Calculated properties

| Formula | Space group | Case | Method | Remark | Result |
|---|---|---|---|---|---|
| Al$_2$O$_3$ | - | O knock-on, corundum structure, bonded to 4 Al, 190-atom cell at 0 K, kicked along [-0.57 1 -0.43 -0.25], 48° from pointing at a bonded neighbour, on a line that passes 1.1 Å from the O atom 4.5 Å ahead, one trajectory after a recoil of 32.6 eV | r²SCAN molecular dynamics | - | time of maximum E$_{pot}$ 60.7 fs; displacement of the primary knock-on atom from its lattice site at maximum potential energy 3.99 Å; closest approach between any two aluminum atoms in the cell 2.46 Å; minimum Al–O distance reached in the cell 1.50 Å; closest approach between any two oxygen atoms in the cell 1.62 Å |
| amorphous HfO2 with 6.7 OH per nm² | - | (cyclopentadienyl)tris(dimethylamido)hafnium adsorbed on a full inhibitor layer of iodoethane (bound by EtI → C2H5* + I*; 1.7 per nm²), 1.19 nm² cell | r²SCAN+rVV10 | not checked against measurements; one patch of a glass that a learned potential made | molecular adsorption energy (negative if bound) -1.05 eV |
| loss of one H atom from adsorbed CH$_3$CH$_2$CH$_2$ to the Ni(111) surface, leaving CH$_3$CH$_2$CH* and H* | - | - | harmonic transition-state theory on optB88-vdW//rev-vdW-DF2 | the same calculation in rev-vdW-DF2 missed its lab check on barriers | log10 k$_{fwd}$ (s⁻¹) at 200 °C 9.5; log10 k$_{fwd}$ (s⁻¹) at 300 °C 10.2; log10 k$_{fwd}$ (s⁻¹) at 400 °C 10.6; log10 of the reverse reaction rate per site in s⁻¹ at unit coverages and 300 °C 7.2 |
| C at the Σ9 (221)[1-10] symmetric tilt grain boundary in fcc Rh | - | one solute atom per 0.87 nm² | r2SCAN | this method missed its lab check | min E$_{seg}$ vs. interstitial solute in bulk Rh (E$_{seg}$ < 0: segregation favored) -0.65 eV |
| interstitial F at the coincidence interface of NiAl(110) with Si-terminated 3C-SiC(111) | - | one solute atom per 1.16 nm², matched at 10:14 surface cells, rotated by 10.9°, SiC strained by 1.4% and -0.6% | PBEsol | the same calculation in r2SCAN missed its lab check; an idealized interface, with no sites tried inside the SiC; includes a transfer of charge that parted faces wouldn't have | Rice-Wang ΔW$_{sep}$ per solute, solute retained on the cleaved SiC surface (< 0 embrittling) -3.07 eV |
| cubic W | Im$\bar{3}$m | Pd solute substituting for W at the screw dislocation with Burgers vector 1/2⟨111⟩, Burgers vector 1/2⟨111⟩, line along ⟨111⟩, one defect per 8.2 Å of line | RPBE on PBEsol geometries | the same calculation in r2SCAN missed its lab check | defect–dislocation interaction energy, with attraction counted as positive 1.14 eV |
| AlH2F adsorbed on Al/Ni-terminated NiAl(110) | - | - | optB88-vdW//rev-vdW-DF2 | the same calculation in rev-vdW-DF2 missed its lab check on binding energies | adsorption free energy in the harmonic approximation at 200 °C and 10 Pa -0.64 eV; adsorption free energy in the harmonic approximation at 300 °C and 10 Pa -0.38 eV; adsorption free energy in the harmonic approximation at 400 °C and 10 Pa -0.12 eV |
| *SiBr$_3$CH$_3$ → *SiBr$_3$ + *CH$_3$ on the Si-terminated (112) facet of tetragonal-phase WSi$_2$ | - | - | rev-vdW-DF2 | - | length of the breaking C-Si bond in the transition state 2.33 Å; imaginary frequency of the transition state (magnitude, rigid slab) 504 cm-1; Bader charge on the adsorbate in the transition state (net) -0.37 e; zero-point energy contribution to the forward activation barrier -0.06 eV |
| clean (0001) facet of Ru | - | reaction MoO2Cl2 → MoO2Cl* + Cl* at a full inhibitor layer of 3-hexyne (bound by hexyne → C6H9* + ½ H2; 3.2 per nm²), less one molecule per cell,, 1.57 nm² cell, gas at 10 Pa | transition-state theory on optB88-vdW//r²SCAN+rVV10 | not checked against measurements; from a constrained structure, not a true saddle; the top may be a constrained point on the way into the layer; with estimated vibrations | Arrhenius activation energy at 400 °C, relative to the adsorbed state 0.23 eV; log10 of the forward rate constant from the adsorbed state (s⁻¹) at 400 °C 10.9; log10 of the reverse rate constant in s⁻¹ at 400 °C -0.3; log10 of the reactive sticking coefficient at 400 °C -2.1 |
| initially bare ($\bar{1}$11)-oriented monoclinic ZrO$_2$ with 5.3 × 10¹⁴ S atoms/cm² incorporated in place of O | - | 1.33 nm² cell | r²SCAN+rVV10 | - | surface-modification-induced change in vacuum level relative to the electrostatic potential at the slab center 1.39 eV |
| solid CH3GeNO (SMILES O=C=[N][GeH3]) | - | molecular crystal, space group Pnma, 4 formula units per primitive cell | PBE0-D4//rev-vdW-DF2 | the same calculation in rev-vdW-DF2 missed its lab check on differences between like compounds | ΔE$_{sub}$ (static, no vibrations) 56.7 kJ/mol; ΔH$_{subl}$ at T = 298 K 50.4 kJ/mol; static sublimation energy (D4 dispersion term only) 44.2 kJ/mol |
| diamond-cubic Ge | Fd-3m | Sn on Ge's site next to a vacancy of Ge, net spin 1 μB at charge -1 and 0 μB at charge -2 | HSE06 | it has rearranged away from the named sites; depends on the cell's size; such values missed their lab check | photoluminescence linewidth at 0 K for recombination of a conduction-band electron with the defect in charge state -1 0.05 eV; 0 K emission peak width (FWHM) for capture of a VBM hole by the -2 charge state 0.04 eV |